Computed values

gas-phase ion-pair formation e⁻ + AlMe(vinyl) → Al(vinyl)⁺ + CH3⁻ + e⁻
functional: CCSD(T)//ωB97X-D3(BJ)
remark: not checked against measurements
E_th (thermochemical, 0 K): 9.67 eV

the gas-phase dissociative electron attachment e⁻ + RuH → Ru⁻ + H
functional: CCSD(T)//ωB97X-D3(BJ)
remark: not checked against measurements; an atom's spin-orbit lowering may be too small
E_th (thermochemical, 0 K): 1.60 eV

gas-phase dissociative electron attachment e⁻ + MoCpMe2 → MoCpMe + CH3⁻
functional: ωB97M-V//ωB97X-D3(BJ)
remark: not checked against measurements; a ground state's spin is unsure
E_th (thermochemical, 0 K): 2.31 eV

the gas-phase dissociative ionization e⁻ + Ru(NMe2)3 → Ru(NMe2)2⁺ + NMe2 + 2 e⁻
functional: r2SCAN-D4//ωB97X-D3(BJ)
remark: not checked against measurements
E_th (thermochemical, 0 K): 9.17 eV

the gas-phase dissociative ionization e⁻ + BCl2(NHMe) → BCl2 + NHMe⁺ (rearranged) + 2 e⁻
functional: ωB97M-V//ωB97X-D3(BJ)
remark: not checked against measurements
E_th (thermochemical, 0 K): 11.62 eV

gas-phase ion-pair formation e⁻ + SnH2Et2 → SnHEt2⁺ + H⁻ + e⁻
functional: CCSD(T)//ωB97X-D3(BJ)
remark: not checked against measurements
E_th (thermochemical, 0 K): 9.06 eV

gas-phase ion-pair formation e⁻ + WO2(OH)(OtBu) → WO(OH)(OtBu)⁺ + O⁻ + e⁻
functional: r2SCAN-D4//ωB97X-D3(BJ)
remark: not checked against measurements
E_th (thermochemical, 0 K): 12.86 eV

reaction AlCl(SH)(g) + e⁻ → Al(SH)⁻(g) + Cl(g)
functional: ωB97M-V//ωB97X-D3(BJ)
remark: not checked against measurements
E_th (thermochemical, 0 K): 3.01 eV